MgPbBi2 in P4/mmm, +2.4% biaxial strain in the (001) plane | DFT (LDA) (remark: doubtful) | mean magnitude of the group velocity on the Fermi surface: 9.017 10⁵ m/s | energy difference ΔE with respect to the unstrained lattice: 5.406 meV/atom
tetragonal AgTl in P4/mmm | RPBE (remark: doubtful) | mean magnitude of the group velocity on the Fermi surface: 10.58 10⁵ m/s
tetragonal Au2In in I4/mmm | DFT-PBEsol (remark: doubtful) | mean magnitude of the group velocity on the Fermi surface: 11.06 10⁵ m/s
Li2InSb in P4/mmm, +1.6% biaxial strain in the (001) plane | revPBE (remark: doubtful) | mean magnitude of the group velocity on the Fermi surface: 9.558 10⁵ m/s